{"formula": "(101)-oriented Ca₃Cu₂O₄Cl₂ surface", "sg": "I4/mmm", "case": "film 3.8 angstroms in thickness", "xc": "PBE", "density of states N(E) averaged over approximately EF ± 0.2 eV [states/eV per atom]": 0.321}
{"formula": "Zn-Al compound ZnAl₂", "sg": "P-3m1", "xc": "PBE+D3", "density of states N(E) averaged over approximately EF ± 0.2 eV [states/eV per atom]": 0.339, "mean magnitude of the group velocity on the Fermi surface [10⁵ m/s]": 13.17}
{"formula": "(100)-oriented MoGeSi surface", "sg": "I4mm", "case": "film 8.2 angstroms in thickness", "xc": "PBE", "density of states N(E) averaged over approximately EF ± 0.2 eV [states/eV per atom]": 0.666}
{"formula": "TiAsTe", "sg": "Immm", "xc": "PBEsol", "remark": "doubtful", "density of states N(E) averaged over approximately EF ± 0.2 eV [states/eV per atom]": 0.145}